DFT results

Crystal  Symmetry  System  Theory  Remark  Result
Ta$_{2}$Ni(101) on a CsPbF$_{3}$(100) substrate  -  -  r2SCAN+rVV10 with HSE06 band edges  this method failed a lab check: a barrier's change between two metals on one substrate  electron barrier 1.93 eV
AuSnBi2  P4/nmm  197Au Mössbauer spectrum  r2SCAN+rVV10  -  quadrupole splitting (Au) -1.36 mm/s; field gradient Vzz (Au) -12.9 ×10²¹ V/m²; field gradient's asymmetry (Au) 0.04